DFT results

hexagonal WMo3Se8 (space group #187) by PBE+D3(BJ) (remark: without LO-TO splitting) => highest Γ-point phonon frequency 350 cm^-1
Zr2FePt3 (space group R-3m) by PBEsol => magnetization M 0.3 μB per atom
orthorhombic Ta2ZnSn (space group #47) by PBE => maximum first-shell bond length around tantalum 3.005 Å
hexagonal MnVC2 (space group #187), -1% uniaxial strain along [0001] by PBEsol => lattice constant a 2.692 Å, unit-cell parameter c 5.231 Å, theoretical density 6.571 g/cc, ⟨d_NN⟩ 2.004 Å, minimum first-shell coordination distance d_min of Mn 1.977 Å, maximum first-shell bond length around manganese 1.977 Å
HfSi5C6 (space group Pm) by GFN1-xTB (tight binding) => G_VRH 91.97 GPa, Hill-averaged Young's modulus 235.9 GPa
WAsBr, sheet, -0.5% biaxial strain in its plane by rev-vdW-DF2 => WF 4.5 eV
hexagonal Co6B2Pb5 (space group #189) by PBE => maximum site-projected spin moment 0.000 Bohr magnetons
Hg2TeS (space group P4/mmm), at 1 GPa by WC => electronic DOS in a window of about ±0.2 eV centered on the Fermi energy 0.419 states/eV per atom, avg. Fermi velocity v_F 6.685 10⁵ m/s
orthorhombic HfSn3O8 (space group #47), at 3 GPa by r2SCAN => hole effective mass (harmonic mean over directions) 0.953 m_e
hexagonal ReWS2Se2 (space group #187), -1% uniaxial strain along [1-100] by PBE+D3(BJ) => avg. transverse strain ε_T 0.217 %
orthorhombic Hf3ZrO8 (space group #38), -2% uniaxial strain along [001] by MACE-MPA-0 (machine-learned potential) => strain energy per atom 3.987 meV/atom, σ_uniaxial (tensile > 0) -5.804 GPa
ScCr5Sn2C2 (space group I4/mmm) by PBE => cell volume per atom 14 Å3/atom
tetragonal InNaO (space group #123), -1% biaxial strain in the (001) plane by PBEsol => lattice constant a 3.313 Å, unit-cell parameter c 4.454 Å, theoretical density 5.224 g/cc, ⟨d_NN⟩ 2.265 Å, minimum first-shell coordination distance d_min of Na 2.343 Å, maximum first-shell bond length around sodium 2.343 Å
hexagonal VNb2CN2 (space group #187) by MACE-MPA-0 (machine-learned potential) => bulk modulus B_0 286 GPa
trigonal HfZrS4 (space group #164), -4.5% uniaxial strain along [1-100] by LDA (VWN) (remark: doubtful: the gap is so narrow that the bands may be inverted) => hole effective mass (harmonic mean over directions) 0.318 m_e
tetragonal Sr2AlNbO6 (space group #123) by PBE (remark: doubtful) => hole effective mass (harmonic mean over directions) 1.259 m_e